According to r2SCAN+rVV10, a surface O atom (bonded to 2 Ga, and to B of the adsorbate; level with the adsorbate-free surface's top heavy atom) beside reacted BCl3 (split into BCl2 (on Ga and O) and Cl (on Ga)) on bare β-Ga2O3(010) (coverage 0.73 per nm²) (remark: the surface is metastable, as it has a lower form; other products may be lower) has a distance from O to its nearest bonded Ga neighbour of 1.94 Å, a distance from O to its farthest bonded Ga neighbor of 1.98 Å and a length of the O-B bond to the adsorbed species of 1.44 Å.